Computed values

According to r2SCAN+U shifted to the HSE06 gap, Mn3OF5 in P1 has an absorption coefficient at 589 nm from direct transitions of 13 per μm.
According to DFT-r2SCAN, Ga₅PtBa₂ in #63 has an EFG V_zz (Pt) of 40.4 ×10²¹ V/m² and a platinum electric field gradient (EFG) asymmetry parameter of 0.22.